{"compound": "3C-SiC", "space_group": "F-43m", "system": "interstitial Na, charge +1, no free-carrier scattering, 1e20 defects/cm³", "method": "PBEsol (partly with r²SCAN force constants) + T-matrix and Boltzmann transport", "remark": "the same calculation in r2SCAN missed its lab check on dopants that give free carriers; the defect's scattering is probably a little low; may not be converged in the phonon mesh", "decrease in the lattice contribution to the thermal conductivity at 300 K [%]": 47, "increase in thermal resistivity at 300 K [m K/kW]": 1.9}